DFT results

palmierite-type Ba3Nb2O8 [R-3m]; r²SCAN+D3(BJ)-ATM; average high-frequency dielectric constant: 3.580; long-wavelength index of refraction (isotropic average): 1.892; birefringence n∥ − n⊥ relative to the optic axis: 0.031
Ga5Al3As8 [P3m1]; r²SCAN; wavenumber of the lowest-lying optical phonon at the Brillouin zone centre (negative if imaginary): 31.48 cm⁻¹; mean κ_lat (T = 300 K): 31.96 W/(m K); phonon thermal conductivity κph in the plane normal to c at 300 K: 37.48 W/(m K); phonon thermal conductivity along the c-axis at 300 K: 20.91 W/(m K); direction-averaged lattice contribution to the thermal conductivity at 300 K with every element isotopically pure: 32.47 W/(m K)
NiCuSb2 [P-3m1, trigonal], +1% isotropic strain within the (11-20) plane; CHGNet 0.3.0 (machine-learned potential); wavenumber of the lowest-lying optical phonon at the Brillouin zone centre (negative if imaginary): 50.42 cm⁻¹
KCaAs [P4/nmm, tetragonal]; GGA-PBEsol; stiffness matrix element C33: 38.73 GPa; stiffness matrix element C44: 6.21 GPa; Poisson's ratio from the Hill-averaged bulk and shear moduli: 0.298; polycrystalline longitudinal sound velocity: 3.816 km s⁻¹; transverse elastic wave velocity in the polycrystal: 2.046 km s⁻¹; Debye temperature from elastic constants: 213.0 K
NaGaO2 [I-42d, tetragonal]; SevenNet-0 (machine-learned potential); enthalpy of formation: -1.90 eV atom⁻¹
B7P2As3Sb2 [R3m, rhombohedral]; LAK; theoretical lowest direct bandgap: 1.740 eV
MgHgZn3Te5 [R3m, rhombohedral]; r²SCAN; theoretical lowest direct bandgap: 0.917 eV
LiFeCl6 [P-1, triclinic]; GGA-PBEsol; average volume per atom: 20.0 Å³ per atom
AlB4N5 [I-4m2, tetragonal]; TPSS; effective mass of electrons: 0.49 m_0
WSi5C6 [P3m1, trigonal]; GGA-PBEsol (remark: without LO-TO splitting); maximum zone-center phonon frequency (no LO-TO splitting): 884 cm⁻¹
K2TlAsBr6 [R3, rhombohedral]; r²SCAN; hole effective mass (harmonic mean over directions): 0.291 m_0
PtNi5 [P-6m2, hexagonal], -0.75% isotropic strain within the (0001) plane; DFT-LDA; DOS near EF (about ±0.2 eV): 1.986 states/eV per atom; spin polarization ratio near the Fermi energy: -79.52 %; maximum local spin moment: 0.633 Bohr magnetons; energy relative to the unstrained structure: 1.773 meV/atom; mean in-plane stress σ∥ (positive = tensile): -3.225 GPa